DFT results

Within LAK ΔSCF on r2SCAN geometries, an O atom (bonded to 1 Nb at 1.80 Å and 1 Ti at 1.97 Å with an angle of 122°; bonded to the added Nb; 1.9 Å into the monoclinic HfO2(010) from the electrode's outer plane) at Nb on Hf's site (2.9 Å into the monoclinic HfO2(010) from the electrode's outer plane) in a stack of O-enriched TiN(001)/monoclinic HfO2(010)/TiN(001) heterostructure (O excess of 3.7 nm⁻²) (remark: atoms' shifts narrowly missed their lab check; one small model of the interface; the shift's zero is unsure by a few tenths of an eV) is found to have a core-level O 1s binding-energy shift (relative to the mean line 3 to 5.5 Å from the metal in the monoclinic HfO2(010) without the defect) of -0.40 eV.

Within HSE06, polar orthorhombic (Pca21) Hf0.5Zr0.5O2 with La on 6.25% of the cation sites, Al on 6.25% of the cation sites and compensating vacancies on 3.12% of the O sites (stress-free, one quasi-random Hf14Zr14La2Al2O62 cell) (remark: the polar phase is strongly distorted) is found to have a mean static permittivity (at fixed strain) of 27.8, a static permittivity along the long axis a (at fixed strain) of 20.5, a static permittivity along b (at fixed strain) of 27.0 and a static permittivity along the polar axis c (at fixed strain) of 35.8.

a shorted MFM stack of RuAl(110)/o-Hf0.5Zr0.5O2(001) (Pca21)/RuAl(110) (6 cation planes thick, ordered alloy, CsCl-type RuAl strained to fit the film, abrupt single-domain model, polarization counted from cubic fluorite, at the interface that the polarization points away from) was studied in r2SCAN+rVV10 (remark: not checked against measurements), where its areal density of contacts from the film's O to the electrode's Al equals 7.6 per nm², its shortest length of contacts from the film's O to the electrode's Al equals 1.83 Å, its mean length of contacts from the film's O to the electrode's Al equals 1.86 Å, its areal density of contacts from the film's O to the electrode's Ru equals 11.4 per nm², its shortest length of contacts from the film's O to the electrode's Ru equals 2.14 Å and its mean length of contacts from the film's O to the electrode's Ru equals 2.22 Å.

gaseous Sn(NEt2)4 was studied in PBE0-D3(BJ), where its shortest Sn-N distance (centre to ligand) equals 2.021 Å, its longest Sn-N distance (centre to ligand) equals 2.047 Å, its intrinsic atomic orbital charge on the central Sn equals 1.44 e and its Bader charge on the central Sn equals 2.17 e.

Within LAK on r2SCAN geometries, an O atom (bonded to 3 In and 2 Zn; 3.64 Å from the defect) at interstitial H (charge +1; as a hydroxyl; nearest metals Zn at 2.4 Å, Zn at 2.5 Å, Ga at 2.6 Å, In at 2.8 Å and Zn at 2.8 Å) in amorphous InGaZnO4 (cooled at 270 K/ps) (remark: such values missed their lab check; a learned potential made the glass; includes a lasting rearrangement of the glass) is found to have a quadrupole coupling C_Q of ¹⁷O of 1.56 MHz.

Within a collision-limit estimate on PBE0-D3(BJ), the gas-phase reaction TaEtCl4 → TaEtCl3 + Cl (remark: not checked against measurements) is found to have a log10 of an upper bound on the high-pressure rate constant in s⁻¹ (200 °C) of -23.8, a log10 of an upper bound on the high-pressure rate constant in s⁻¹ (300 °C) of -16.6 and a log10 of an upper bound on the high-pressure rate constant in s⁻¹ (400 °C) of -11.6.

Within PBEsol ΔSCF on r2SCAN geometries, Sb on Al's site in alpha-Al2O3 (space group R-3c) (charge -2, atom: Sb with 3 O at 2.10 Å, part of the defect) (remark: such values missed their lab check, which had only other elements) is found to have a core-level Sb 3d binding-energy shift (relative to Sb on Al's site at charge +2) of -5.61 eV.

the gas-phase ion-pair formation e⁻ + [ZnBr2]2 → ZnBr2⁺ + ZnBr2⁻ + e⁻ was studied in ωB97M-V//ωB97X-D3(BJ) (remark: not checked against measurements), where its thermochemical threshold energy at 0 K equals 10.40 eV.

Within ωB97X-D3(BJ), gaseous Pt(CO)3(PH3)⁺ (doublet, cation of: tricarbonyl(phosphine)platinum) is found to have a zero-point energy of 1.409 eV.

Within DD-r2SCAN, the point defect Pd_Si in low quartz (O2Si) (net spin 2 μB at charge 0 and 1 μB at charge -1, in a metastable form at charge -1) (remark: the spin is unsure; a lower state was found; from an extrapolated curve; such barriers missed their lab check, and real ones can be far lower) is found to have a classical capture barrier from the configuration-coordinate curves (hole capture at charge -1) of 2.48 eV.

Within PBEsol + Boltzmann transport with a constant relaxation time, hexagonal BaSe3Ti (r2SCAN structure) (remark: the same calculation in r2SCAN missed its lab check on Hall coefficients for a constant mean free path; without dispersion, so weakly bound layers or chains may lie too far apart; so anisotropic that a polycrystal's value can lie far from the mean) is found to have an ordinary weak-field Hall coefficient at 295 K (negative if electron-like) (field along a) of 4.81 ×10⁻¹⁰ m³/C, an ordinary weak-field Hall coefficient at 295 K (negative if electron-like) (field along c) of 100 ×10⁻¹⁰ m³/C and an ordinary weak-field Hall coefficient at 295 K (negative if electron-like) (averaged over directions) of 36.6 ×10⁻¹⁰ m³/C.

gaseous Rh(CO)3 (name: tricarbonylrhodium) was studied in ωB97X-D3(BJ), where its Hirshfeld charge on the Rh atom equals 0.12 e, its least positive Hirshfeld charge on one carbonyl ligand equals -0.05 e, its most positive Hirshfeld charge on one carbonyl ligand equals -0.03 e, its Hirshfeld spin population on the Rh atom equals 0.64, its lowest Hirshfeld spin population on one carbonyl ligand equals 0.05 and its highest Hirshfeld spin population on one carbonyl ligand equals 0.15.

An O atom (bonded to 4 Ga at 1.94 to 2.06 Å) in non-crystalline Ga2O3 (defect-free, quenched sample 2) was studied in LAK on r2SCAN geometries (remark: such values missed their lab check; a learned potential made the glass), where its quadrupole coupling C_Q of ¹⁷O equals -1.89 MHz.

Mg-doped wurtzite ZnO with Mg on 4.17% of cation sites (stress-free, one quasi-random Zn46Mg2O48 cell, single domain) was studied in r2SCAN+rVV10 (remark: this method missed its lab check), where its piezoelectric constant d33 equals 12.8 pm/V, its piezoelectric constant d31 equals -6.3 pm/V, its piezoelectric constant d15 equals -14.1 pm/V and its piezoelectric constant d33,f of a clamped film (along c) equals 6.07 pm/V.

the third intermediate in the aqueous cleavage of the Ge-O bond of Ge(OH)3-OH by HF (3 further explicit waters, etchant at 1 mol/L, associative path; at this point: adduct) was studied in B3LYP-D4/C-PCM, where its Ge-O distance (bond to the leaving group) equals 1.973 Å, its Ge-F distance (new bond) equals 1.854 Å and its angle between the new bond and the bond to the leaving group equals 178 degrees.

An N atom (bonded to 2 H and C, and to Si of the surface) of intact adsorbed MeNH2 on uncovered (111) face of CoSi2 with a terminal silicon–cobalt–silicon trilayer (coverage 0.91 per nm²) was studied in PBEsol ΔSCF on r2SCAN+rVV10 geometries (remark: its lab check passed, but had no case like this), where its core-level N 1s binding energy (from the Fermi level, calibrated to one measured line) equals 400.91 eV.

The mean line of the regular Al atoms inside the amorphous Al2O3 in a stack of orthorhombic-phase (100) Hf0.5Zr0.5O2 on top of a-Al2O3 was studied in PBEsol on HSE06 geometries (remark: one small model of the interface; the alloy is an ordered stand-in; the frozen core made Al's shifts 12% off in test molecules), where its standard deviation over atoms of the initial-state Al 2p shift equals 0.30 eV.

a single Cu adatom on the Ru(0001) surface alloy with 25 at.% Pb in the outermost layer was studied in RPBE (remark: the same calculation in r2SCAN+rVV10 missed its lab check on metal adatoms; the added element's arrangement is assumed), where its adsorption energy from the free atom (negative if bound) equals -2.497 eV.

The etch step *MoO2 + *O → MoO3(g) (the Mo is an adatom, and takes O from the terrace) on Mo(110) with a terrace O coverage of 3.6 nm⁻² (1.12 nm² cell) was studied in transition-state theory on RPBE//r2SCAN+rVV10 (remark: not checked against measurements; a lower path may exist; its electronic state is in doubt; the products lie above the transition state), where its log10 of the rate constant of crossing the barrier in s⁻¹ (25 °C) equals -9.2, its log10 of the rate constant of crossing the barrier in s⁻¹ (250 °C) equals 0.5 and its log10 of the rate constant of crossing the barrier in s⁻¹ (600 °C) equals 5.6.

Within r2SCAN, an O atom (neighbours In at 2.03 Å (which has 4 O), In at 2.15 Å (5 O), In at 2.36 Å (6 O); 1.37 Å from the defect) at an O vacancy (charge +2; the missing O was bonded to 3 In; nearest metals In at 2.1 Å, In at 2.3 Å, In at 2.5 Å, In at 2.9 Å and In at 3.4 Å) in amorphous In-Ga-Zn oxide (In:Ga:Zn = 10:1:1) (remark: such values missed their lab check; a learned potential made the glass) is found to have a quadrupole coupling C_Q of ¹⁷O of -3.02 MHz and a field-gradient asymmetry η of 0.69.

Within HSE06 ΔSCF on r2SCAN geometries, Cl on C's site next to interstitial F in 4H-SiC (space group P63mc) (4H polytype, charge +2, on the C site with 4 Si at 1.89 Å, atom: Cl with 4 Si at 2.13 to 2.51 Å and 1 F at 2.25 Å, part of the defect) (remark: such values missed their lab check, which had only other elements) is found to have a core-level Cl 2p binding-energy shift (relative to Cl on C's site at charge +3) of -1.18 eV.

Within ωB97M-V//ωB97X-D3(BJ), the gas-phase dissociative electron attachment e⁻ + AlMe3(py) → AlMe2(py) + CH3⁻ (py: pyridine) (remark: not checked against measurements) is found to have a thermochemical threshold energy at 0 K of 3.08 eV.

the reaction cyclo[CH2CH2CH2CHCHCH]* → chd* + H* on Si-terminated tetragonal MoSi2(112) (chd: 1,3-cyclohexadiene) was studied in harmonic transition-state theory on optB88-vdW//rev-vdW-DF2 (remark: the same calculation in rev-vdW-DF2 missed its lab check on barriers; the barrier may be too low, as DFT didn't follow the whole path), where its log10 of the forward rate constant in s⁻¹ (200 °C) equals 6.2, its log10 of the forward rate constant in s⁻¹ (300 °C) equals 7.6, its log10 of the forward rate constant in s⁻¹ (400 °C) equals 8.6 and its log10 of the backward rate constant in s⁻¹ (300 °C, per site at unit coverages) equals 3.6.

the reaction Al(CH2CHCH2)(CH3)* → Al(CH2CHCH2)* + CH3* on Al/Co-terminated CoAl(110) was studied in optB88-vdW//rev-vdW-DF2 (remark: the same calculation in rev-vdW-DF2 missed its lab check), where its activation barrier from the adsorbed reactant equals 0.91 eV.

The reaction CH3* + H* → CH4(g) (recombinative desorption) at the two atoms of one dimer (Si-CH3 and Si-H) on otherwise H-covered Si(001)-2×1 (2.36 nm² cell) was studied in RPBE//r2SCAN+rVV10 (remark: not checked against measurements), where its reaction energy (to the separated products) equals 1.46 eV, its reaction energy (to the adsorbed products, before desorption) equals 1.54 eV and its desorption energy of the gaseous product equals -0.09 eV.

Within r2SCAN-D4//ωB97X-D3(BJ), gaseous In(allyl)2 (name: bis(allyl)indium) (remark: not checked against measurements) is found to have a vertical ionization energy of 6.54 eV, an adiabatic ionization energy of 6.14 eV, a vertical electron affinity of 1.36 eV, an adiabatic electron affinity of 1.82 eV and an anion vertical detachment energy of 1.91 eV.

Within LAK on r2SCAN geometries, an O atom (neighbours Ga at 1.86 Å (which has 5 O), In at 2.24 Å (5 O), In at 2.26 Å (5 O), In at 2.36 Å (6 O); 2.53 Å from the defect) at an O vacancy holding one H (charge +1; as H on metal; the missing O was bonded to 1 In and 2 Ga; nearest metals Ga at 1.9 Å, In at 2.0 Å, Ga at 2.9 Å, In at 3.1 Å and Zn at 3.3 Å) in amorphous indium gallium zinc oxide with an atomic ratio of In:Ga:Zn = 1:2:1 (remark: such values missed their lab check; a learned potential made the glass; includes a lasting rearrangement of the glass) is found to have a quadrupole coupling C_Q of ¹⁷O of 1.83 MHz and a field-gradient asymmetry η of 0.55.

rhombohedral Au2Sr3 (space group #148) (r2SCAN structure) was studied in PBEsol + Boltzmann transport with a constant mean free path (remark: not checked against measurements), where its transverse orbital magnetoresistance Δρ/ρ (averaged over three axes, with field times mean free path at 100 T nm) equals 5.7 %, its transverse orbital magnetoresistance Δρ/ρ (averaged over three axes, with field times mean free path at 1000 T nm) equals 100 %, its longitudinal orbital magnetoresistance Δρ/ρ (averaged over three axes, with field times mean free path at 100 T nm) equals 3.4 % and its longitudinal orbital magnetoresistance Δρ/ρ (averaged over three axes, with field times mean free path at 1000 T nm) equals 47 %.

the process CClBr3(g) + e⁻ → CBr3(g) + Cl⁺(g) + 2e⁻ was studied in PBE0-D3(BJ)//ωB97X-D3(BJ), where its thermochemical threshold energy at 0 K equals 15.77 eV.

Within transition-state theory on optB88-vdW//r2SCAN+rVV10, the reaction [CHO2]* + Ru(tmm)(CO)3 → [CHO2]Ru(tmm)(CO)2* + CO (Ru(tmm)(CO)3 = tricarbonyl(trimethylenemethane)ruthenium) at a full inhibitor layer of HCOOH (bound by HCOOH + NH2* → CHO2* + NH3; 4.3 per nm²) on amorphous Si3N4 with 4.3 NH2 and 4.3 NH per 100 Å² of surface (1.16 nm² cell, gas at 10 Pa) (remark: not checked against measurements; an unconfirmed saddle; its edge-sharing tetrahedra may be unusually reactive; one patch of a glass that a learned potential made; the slab has a lower form; with estimated vibrations) is found to have a log10 of the net rate per site in s⁻¹, ignoring competing reactions (150 °C) of -13.1, a log10 of the net rate per site in s⁻¹, ignoring competing reactions (250 °C) of -10.6 and a log10 of the net rate per site in s⁻¹, ignoring competing reactions (350 °C) of -8.9.

The reaction [C4H9S]* + MoCl5 → Cl* + [C4H9S]MoCl4 at a full inhibitor layer of butanethiol (bound by BuSH + OH* → C4H9S* + H2O; 5.7 per nm²) on (0001) surface of wurtzite CoO bearing 5.7 bridging OH groups per square nanometre, representing cobalt native oxide (1.40 nm² cell, gas at 10 Pa) was studied in transition-state theory on optB88-vdW//r2SCAN+rVV10 (remark: not checked against measurements; a higher saddle may lie on the way; from a constrained structure, not a true saddle; in the adsorbed product the ligand only bridges to the surface; its electronic state is in doubt; other bonds change too; this method nearly closes the oxide's gap; with estimated vibrations), where its log10 of the reverse rate constant in s⁻¹ (400 °C) equals 10.4.

Within PBEsol + Boltzmann transport with a constant mean free path, orthorhombic Sn2Zr (space group #70) (r2SCAN structure, axes a < b < c) (remark: the same calculation in r2SCAN missed its lab check; the mean Hall coefficient's sign depends on the scattering that is assumed) is found to have an ordinary weak-field Hall coefficient at 295 K (negative if electron-like) (field along a) of 2.43 ×10⁻¹⁰ m³/C, an ordinary weak-field Hall coefficient at 295 K (negative if electron-like) (field along b) of 1.57 ×10⁻¹⁰ m³/C, an ordinary weak-field Hall coefficient at 295 K (negative if electron-like) (field along c) of 0.738 ×10⁻¹⁰ m³/C and an ordinary weak-field Hall coefficient at 295 K (negative if electron-like) (averaged over directions) of 1.58 ×10⁻¹⁰ m³/C.